Calculations on a (100) slab of vanadium monoxide [P4/nmm, #129] (4.2 Å film) with PBEsol+DMFT yield a maximum dynamically screened moment of a d shell in the paramagnetic state of 0.480 μB, a largest instantaneous d-shell magnetic moment of 1.756 μB and a mass enhancement m*/m of 1.542.